DFT results

OH- and NH-terminated β-Si<sub>3</sub>N<sub>4</sub>(0001) (6.0 OH/nm², 6.0 NH/nm²), bis(acetylacetonato)dioxomolybdenum adsorbed, 1.50 nm² cell | r2SCAN+rVV10 (remark: the slab has a lower form) | shortest oxygen–hydrogen distance, from the molecule to the surface: 1.84 Å | Q<sub>Bader</sub>(adsorbate): 0.03 e
a-Al<sub>2</sub>O<sub>3</sub> (7.2 OH/nm²), Mo(CO)6 adsorbed on a full inhibitor layer of butylamine (bound by BuNH2 + OH* → C4H10N* + H2O; 3.6 per nm²), less one molecule per cell,, 1.11 nm² cell | r2SCAN+rVV10 (remark: one patch of a glass that a learned potential made; the slab has a lower form) | shortest oxygen–hydrogen distance, from the molecule to the surface: 2.16 Å | z(Mo, precursor) − z(top heavy atom, undisturbed layer): 0.1 Å | Q<sub>Bader</sub>(adsorbate): -0.04 e
Cu<sub>2</sub>O(100) with 5.6 bridging OH/nm² (model of native copper oxide), tricarbonyl(trimethylenemethane)ruthenium adsorbed on a full inhibitor layer of (dimethylamino)trimethylsilane (bound by SiMe3(NMe2) + H* → SiC3H9* + C2H7N; 2.8 per nm²), less one molecule per cell,, 1.43 nm² cell | r2SCAN+rVV10 | shortest oxygen–hydrogen distance, from the molecule to the surface: 2.13 Å | z(Ru, precursor) − z(top heavy atom, undisturbed layer): 0.8 Å | Q<sub>Bader</sub>(adsorbate): -0.01 e
amorphous WO<sub>3</sub> with 4.1 OH/nm² (model of the native oxide on W), RuO4 adsorbed, 1.46 nm² cell | r2SCAN+rVV10 (remark: one patch of a glass that a learned potential made) | shortest oxygen–hydrogen distance, from the molecule to the surface: 1.92 Å | Q<sub>Bader</sub>(adsorbate): -0.01 e